An O_i center in lanthanum orthoantimonate (LaSbO4) (P2_1/c) was studied in hybrid DFT (HSE06), where its transition level above valence band (+2/+1) equals 0.86 eV, its transition level below conduction band (+2/+1) equals 4.10 eV, its transition level above valence band (+1/0) equals 1.03 eV, its transition level below conduction band (+1/0) equals 3.93 eV, its transition level above valence band (0/-2) equals 2.96 eV and its transition level below conduction band (0/-2) equals 2.00 eV.
Within hybrid DFT (HSE06), Co on W's site in La6WO12 (R-3) (remark: further charges may be stable) is found to have a transition level above valence band (+2/+1) of 0.62 eV, a transition level below conduction band (+2/+1) of 3.95 eV, a transition level above valence band (+1/-2) of 1.35 eV, a transition level below conduction band (+1/-2) of 3.22 eV, a transition level above valence band (-2/-3) of 1.45 eV and a transition level below conduction band (-2/-3) of 3.12 eV.